orthorhombic Ba2AlAu (space group Amm2) by WC -> electronic density of states near the Fermi level (within about 0.2 eV) 0.767 states/eV per atom, average electron speed at the Fermi level 3.071 10⁵ m/s
tetragonal Rh3Sn (space group I4/mmm), -3% isotropic strain within the (100) plane by HISS -> electronic density of states near the Fermi level (within about 0.2 eV) 0.599 states/eV per atom, average electron speed at the Fermi level 4.146 10⁵ m/s, strain energy Es 34.57 meV per atom, average of the two in-plane principal stresses (tension taken as positive) -13.20 GPa
cubic VRh (space group Pm-3m), fixed VCo cell by DFT-r2SCAN -> electronic density of states near the Fermi level (within about 0.2 eV) 1.018 states/eV per atom, average electron speed at the Fermi level 4.048 10⁵ m/s, spin polarisation in the vicinity of the Fermi level 63.50 %, highest spin moment of any atom 1.318 Bohr magnetons
hexagonal SrNi2Zn3 (space group P6/mmm) by WC -> electronic density of states near the Fermi level (within about 0.2 eV) 0.528 states/eV per atom
cubic TiCo2Ge (space group Fm-3m), -1% isotropic strain within the (110) plane by DFT-PBEsol -> electronic density of states near the Fermi level (within about 0.2 eV) 0.452 states/eV per atom, average electron speed at the Fermi level 2.421 10⁵ m/s, spin polarisation in the vicinity of the Fermi level 14.59 %, highest spin moment of any atom 0.998 Bohr magnetons, strain energy Es 3.021 meV per atom, average of the two in-plane principal stresses (tension taken as positive) -3.990 GPa
W2CoIr3 (space group R-3m), on the lattice of Nb2CoIr3 by AM05 -> electronic density of states near the Fermi level (within about 0.2 eV) 1.309 states/eV per atom, spin polarisation in the vicinity of the Fermi level -18.52 %, highest spin moment of any atom 0.983 Bohr magnetons
ZrAuAl (space group P63mc), on the lattice of ZrAuGa by DFT (LDA) -> electronic density of states near the Fermi level (within about 0.2 eV) 0.302 states/eV per atom
tetragonal Cu4PtAl5 (space group P4/mmm) by WC -> electronic density of states near the Fermi level (within about 0.2 eV) 0.242 states/eV per atom
hexagonal YNiGe (space group P6_3/mmc), fixed YNiSi cell by DFT-PBEsol -> electronic density of states near the Fermi level (within about 0.2 eV) 0.903 states/eV per atom, highest spin moment of any atom 0.000 Bohr magnetons
cubic La6LuScO2 (space group Fm-3m), +0.5% isotropic strain within the (001) plane by WC -> electronic density of states near the Fermi level (within about 0.2 eV) 0.910 states/eV per atom
tetragonal HfMo5Ga2 (space group P-4m2), fixed HfCr5Ga2 cell by SOGGA (remark: doubtful) -> electronic density of states near the Fermi level (within about 0.2 eV) 0.486 states/eV per atom
rhombohedral ordered Si0.5Ge0.5 (space group R3), under 7.5 GPa pressure by DFT-r2SCAN -> electronic density of states near the Fermi level (within about 0.2 eV) 0.103 states/eV per atom
MgMoNi2C (space group P4/mmm) by DFT-r2SCAN -> electronic density of states near the Fermi level (within about 0.2 eV) 0.628 states/eV per atom, spin polarisation in the vicinity of the Fermi level -66.80 %, arithmetic mean of the Voigt and Reuss shear moduli 89.48 GPa, modulus of elasticity (Hill average) 231.7 GPa, elastic tensor component C11 307.5 GPa, elastic tensor component C12 133.1 GPa
B2 RhAl (space group Pm-3m), -2% uniaxial strain along [110] by DFT-r2SCAN -> electronic density of states near the Fermi level (within about 0.2 eV) 0.279 states/eV per atom, average electron speed at the Fermi level 5.632 10⁵ m/s, strain energy Es 4.905 meV per atom, uniaxial stress (tension positive) -5.862 GPa
tetragonal KNiF2Cl2 (space group P4/mmm) by r2SCAN+rVV10 -> electronic density of states near the Fermi level (within about 0.2 eV) 0.210 states/eV per atom
trigonal HfNbPtSe6 (space group P3m1) by DFT-PBEsol -> electronic density of states near the Fermi level (within about 0.2 eV) 0.318 states/eV per atom